Calculated properties

Calculations on Al-substituted rutile TiO₂ (8-f.u. supercell, 2 Al_Ti, 1 oxygen vacancy) (epitaxial (101) film at 50% of the coherent strain on MoO₂, lowest in energy of the configurations tested, P1, referred to ideal rutile axes) with DFT (LDA) (remark: not checked against measurements) yield a unit-cell dimension a of 4.529 Å, a lattice parameter b of 4.660 Å, a unit-cell edge length c of 2.907 Å, a Vf.u. of 30.64 Å^3 and a largest departure of a unit-cell angle from 90° of 1.9 deg. With LAK on r2SCAN geometries, we obtain for an O atom (bonded to 1 In, 1 Ga and 1 Zn; 3.89 Å from the defect) at interstitial H (charge +1; as a hydroxyl; nearest metals Zn at 2.3 Å, Zn at 2.4 Å, In at 2.6 Å, Zn at 2.7 Å and Ga at 2.9 Å) in low-density a-InGaZnO₄ model with ρ = 4.75 g·cm⁻³ (remark: such values missed their lab check; a learned potential made the glass) a NQCC C_Q for ¹⁷O of -4.86 MHz. With DFT (r2SCAN), we obtain for cobalt disilicide (Fm3̄m, #225) (C1 fluorite lattice, fully relaxed shear along [110] on the (001) plane) a Cauchy shear stress τ under 1.4% shear deformation of 1.42 GPa, a Cauchy shear stress τ under 3.5% shear deformation of 3.57 GPa, a Cauchy shear stress τ under 7% shear deformation of 6.90 GPa and a Cauchy shear stress τ under 10.5% shear deformation of 9.50 GPa. Calculations on thermal ALD of CoSi on Co/Si-terminated CoSi(100) from Co(acac)3, then SiHCl3, then H2 (doses: 10 Pa for 2 s then 100 Pa for 10 s then 100 Pa for 10 s, with 5 s purges, acac: acetylacetonate) with a mean-field microkinetic model on rev-vdW-DF2 (worse than guessing on published processes) (remark: this model missed its lab check; the model has no sink for the precursor's carbon, so any that stays limits growth; some by-products' volatility is assumed; the precursor may go on decomposing, so the real window may end far lower; the film may be impure) yield a lowest deposition temperature within the ALD window, scanned from 50 to 400 °C of 325 °C. With rev-vdW-DF2, we obtain for BH₂N(CH₃)₂* dissociation into N(CH₃)₂* and BH₂* on Mo(110) (remark: not checked against measurements) a ΔE_rxn (species adsorbed separately) of 0.37 eV. With HSE06 on r2SCAN+rVV10 geometries, we obtain for a vacuum-separated HfO₂ (100) slab containing 6 cation planes and constructed from the antipolar orthorhombic structure (space group Pbca) (clean slab, indexed to a 10.0 × 5.2 × 5.0 Å bulk cell) (remark: not checked against measurements; the k-mesh can miss a band edge) a bulk-referenced electron affinity (average of the two surfaces) of 2.65 eV. With ωB97M-V//ωB97X-D3(BJ), we obtain for gaseous MoCp(CO)3 (name: tricarbonyl(cyclopentadienyl)molybdenum) (remark: spin-contaminated) a cation relaxation energy (E_relaxed − E_neutral geometry) of -0.53 eV. With RPBE ΔSCF on r2SCAN+rVV10 geometries, we obtain for an O atom (bonded to S) of intact adsorbed MeSO3H on clean (100) surface of TiN (coverage 0.86 × 10¹⁴ cm⁻²) (remark: not checked against measurements; at best metastable, as a reacted form is lower; the hole is probably overscreened in this small cell; a charge-transfer final state, so the main line may lie higher) a core-level O 1s binding-energy shift (relative to O bonded to S in gaseous MeSO3H, after adding the adsorbate-free surface's work function) of -1.93 eV. With PBEsol + Landauer transport, we obtain for Mg substituting for Al at the Σ5 (310)[001] symmetric tilt grain boundary in CsCl-type NiAl (3.86 solute atoms per nm²) (remark: the same calculation in r2SCAN missed its lab check on pure metals' clean boundaries; may not be converged) an additional specific resistance due to the solute of 0.023 fΩ m², a RA product of 0.579 fΩ m², a mean electron reflection probability of 36.8 % and a Landauer conductance per unit area of 0.6359 ×10¹⁵ S/m². Calculations on Zn on Ni's site in NiSi (Pnma) with optB86b-vdW on r2SCAN geometries (remark: not checked against measurements) yield a solution energy of Zn relative to bulk Zn and bulk Ni of 2.22 eV. With HSE06 on r2SCAN geometries, we obtain for an O atom (bonded to 1 In and 2 Ga; 3.78 Å from the defect) at an O vacancy holding two H (charge +2; as one H on metal and a hydroxyl; the missing O was bonded to 2 In and 1 Ga; nearest metals Ga at 1.9 Å, In at 2.1 Å, In at 2.2 Å, Ga at 3.2 Å and Ga at 3.2 Å) in amorphous InGaZnO_x (In/Ga/Zn molar ratio 1/3/2) (remark: such values missed their lab check; a learned potential made the glass) a NQCC C_Q for ¹⁷O of 5.36 MHz. Calculations on the (111) CTB in gallium(III) antimonide (F4̄3m, #216) (twinned by rotation, not reflection, normal strain −3%, stress held constant and its work counted) with LDA on r2SCAN geometries (remark: not checked against measurements) yield a fault energy per unit area of 27.7 mJ/m². Calculations on boron-doped Ga₀.₇₅Sc₀.₂₅N, rocksalt phase, doping level 12.5% of cation sites (zero external stress, random alloy modelled by one Ga₃₀Sc₁₂B₆N₄₈ SQS) with DFT (PBEsol) (remark: not checked against measurements) yield an a-axis length of 4.311 Å. With LC-ωPBE-D3(BJ)/SMD//B3LYP-D4, we obtain for the aqueous cleavage of the Si-N bond of Si(NHSiH3)(OH)2-NHSiH3 (a cluster model of silicon nitride) by HF2⁻ (3 further explicit waters, etchant at 1 mol/L, associative path) (remark: this method missed its lab check; ωB97M-V's Si-N barriers are far below those from measured etch rates) an activation free energy at 25 °C (largest rise from the reactants or any earlier minimum) of 58.8 kJ/mol and a common logarithm of the transition-state theory (TST) rate per bond per second in 1 molar etchant at 25 °C of 2.5. Calculations on the elementary step cyclo[CH₂CH₂CH₂CH₂CH₂CH]* → cyclo[CH₂CH₂CH₂CH₂CHCH]* + H* on the Ru(0001) surface with rev-vdW-DF2 yield a r(C···H) of the scissile bond in the transition structure of 1.37 Å, an imaginary frequency of the transition state (magnitude, rigid slab) of 378 cm^-1, a net adsorbate charge at the transition state from Bader analysis of -0.12 e and an E_ZPE(TS) − E_ZPE(IS) of -0.12 eV. With optB88-vdW//rev-vdW-DF2, we obtain for the reaction SiH(CH3)2* → Si(CH3)2* + H* on W(110) (remark: the same calculation in rev-vdW-DF2 missed its lab check) a forward barrier Ea,fwd, referenced to the adsorbed reactant of 0.18 eV. Calculations on Asᵢ in elemental silicon (net magnetization 1 μB (q = 0), 0 μB (q = -1)) with DFT (r2SCAN) yield a mass-weighted atomic displacement between the relaxed 0 and -1 charge states of 5.61 amu^½ Å and a largest atom displacement on changing charge state, 0/-1 of 0.61 Å. Calculations on the reaction Ru(chd)(CO)3 → Ru(chd)(CO)2* + CO (Ru(chd)(CO)3 = tricarbonyl(1,3-cyclohexadiene)ruthenium) at a full inhibitor layer of butylphosphonic acid (bound by BuPO3H2 + OH* → PC4H10O3* + H2O; 3.4 per nm²), less one molecule per cell, on a-SiO₂ with a surface OH coverage of 4.1 per nm² (surface cell area 1.45 nm²) with r2SCAN+rVV10 (remark: not checked against measurements; one patch of a glass that a learned potential made; the slab has a lower form) yield a reaction energy before product desorption, relative to the separated reactants of 1.14 eV and a ΔE_rxn (separated reactants → separated products) of 1.31 eV. Calculations on a near-interface Si dangling bond with two C and one N back-bonds at nitrided SiO₂ on 4H-SiC(112̄0) (interface 1, depth 0.7 Å on the 4H-SiC side) with HISS (remark: one site in one model; the same calculation in HSE06 failed its lab check) yield a U_eff (q = 0) of 1.58 eV. Calculations on a free-standing (1̄11) slab of monoclinic (P21/c) ZrO₂ with 2 cation layers (pristine surface) with r2SCAN+rVV10 (remark: not checked against measurements) yield a mean metal–ligand bond distance ⟨d⟩ in metal layer 1 numbered from the surface and averaged over the two faces of 2.123 Å. With transition-state theory on rev-vdW-DF2//r2SCAN+rVV10, we obtain for the reaction pyrrole → NC4H4* + H* (by N-H scission) on a-Al₂O₃ with a surface OH coverage of 7.2 per nm² (cell footprint 1.11 nm², gas pressure set to 10 Pa) (remark: this method missed its lab check on sticking probabilities; includes a surface proton's move; one patch of a glass that a learned potential made; the slab has a lower form; with estimated vibrations) a log10 of the forward rate constant from the adsorbed state (s⁻¹) at 250 °C of -1.7. With r2SCAN+rVV10, we obtain for anatase TiO2 with 1 Y for Ti and 1 Ta for Ti in 16 formula units (lowest arrangement found, stress-free, space group P1) (remark: not checked against measurements) a smallest unit cell dimension of 3.806 Å, a second-longest unit-cell edge of 3.808 Å, a length of the longest unit-cell vector of 9.715 Å, a Vf.u. of 35.21 Å^3 and a max. displacement from ideal site of 0.25 Å. Calculations on the gas-phase reaction SiH2(NEt2)2 + H2O → SiH(NEt2)2(OH) + H2 with PBE0-D3(BJ) yield a ΔH_rxn at 298 K of -94.2 kJ/mol and a reaction entropy at 298 K and 1 bar of -34 J/(mol K). Calculations on polar orthorhombic (Pca21) HfO2 with Y on 12.5% of the cation sites, Si on 6.25% of the cation sites and compensating vacancies on 3.12% of the O sites (stress-free, one quasi-random Hf26Y4Si2O62 cell, single domain, axis 1 the long one and 3 along the polarization as counted from fluorite) with DFT (PBEsol) (remark: not checked against measurements; the polar phase is strongly distorted; functionals disagree widely) yield a piezoelectric constant e33 of -1.66 C/m2. With hybrid DFT (HSE06), we obtain for P on B's site in BN (F-43m) (neutral) (remark: from a small supercell, whose images affect the defect strongly) an on-site IFC of P (softest axis) of 37.1 eV/Å², an on-site IFC of P (intermediate axis) of 55.7 eV/Å² and an on-site force constant of P along the stiffest direction of 59.6 eV/Å². With HSE06 (relaxed in HSE06), we obtain for self-trapped holes (a peroxide at charge +2) in amorphous In-Zn oxide (In:Zn = 2:1) (on atoms within a few Å of an O site at the top of the valence band, originally bonded to Zn at 1.89 Å, Zn at 1.90 Å, Zn at 1.94 Å, Zn at 2.02 Å, Fermi level at the conduction band minimum, against the perfect film) (remark: a learned potential made the glass; not checked against measurements, and a related check on crystals missed; one site in one model) a formation energy of the defect in the +2 charge state of 2.26 eV. Calculations on the intermediate in the aqueous cleavage of the Si-Si bond of SiH(SiH3)2-SiH3 (a cluster model of silicon) by HF with H3O⁺ (3 further explicit waters, etchant at 1 mol/L, its parts already together, associative path; at this point: adduct) with B3LYP-D4/C-PCM yield an internuclear distance of the scissile Si–Si bond to the leaving group of 2.516 Å, a new Si–F bond length of 1.784 Å and an angle θ between the newly formed bond and the bond to the leaving group (LG) of 173 deg. With harmonic transition-state theory on RPBE//rev-vdW-DF2, we obtain for Si₃H₈* → SiH₃SiH₂* + SiH₃* on the Si-terminated (101̄1) surface of hexagonal MoSi₂ (remark: a lower path, on which other bonds change too, may exist; further bonds break past the saddle; the reactant is unbound in this method, so this means little) a log10 of the forward rate constant in s⁻¹ at 200 °C of -2.3, a log10 of the forward rate constant in s⁻¹ at 300 °C of 0.1 and a log10 of the forward rate constant in s⁻¹ at 400 °C of 1.8. Calculations on the reaction SiH3SiH2SiH2* → SiH2SiH2* + SiH3* on Si-terminated TaSi2(10-12) with harmonic transition-state theory on rev-vdW-DF2 (remark: this method missed its lab check on barriers) yield a log10 of the forward rate constant in s⁻¹ at 200 °C of 10.1, a log10 of the forward rate constant in s⁻¹ at 300 °C of 10.6 and a log10 of the forward rate constant in s⁻¹ at 400 °C of 10.9. With RPBE + Boltzmann transport, we obtain for B19 AuCd (Pmma) (remark: the same calculation in r2SCAN missed its lab check) a phonon-limited electrical resistivity along a at 295 K of 9.31 micro-ohm cm, a ρb(295 K), phonon-limited of 11.3 micro-ohm cm, a c-axis phonon-limited resistivity at 295 K of 11.0 micro-ohm cm and an orientationally averaged phonon-limited resistivity at 295 K of 10.5 micro-ohm cm. Calculations on Li on Ta's site in amorphous Ta36Si14N50 (mean over sites) with RPBE on r2SCAN geometries (remark: not checked against measurements; a learned potential made the glass; only 1 site gave a value) yield a formation energy of the substitutional atom, bulk Li and Ta references of -0.48 eV. With transition-state theory on r2SCAN+rVV10, we obtain for HfCl4 adsorbed on a full inhibitor layer of acetic acid (bound by AcOH + OH* → C2H3O2* + H2O; 5.6 per nm²), less one molecule per cell, on Cu native-oxide surrogate, Cu₂O(100) with 5.6 bridging OH per square nanometer (surface cell area 1.43 nm²) (remark: not checked against measurements; with estimated vibrations) a molecular desorption activation energy from the local Arrhenius slope at 250 °C of 1.90 eV, a base-10 logarithm of the Arrhenius A factor for non-dissociative desorption in s⁻¹ at 250 °C of 17.4, a lg(k_des/s⁻¹), molecular desorption, T = 150 °C of -5.3, a lg(k_des/s⁻¹), molecular desorption, T = 250 °C of -0.9 and a lg(k_des/s⁻¹), molecular desorption, T = 350 °C of 2.0.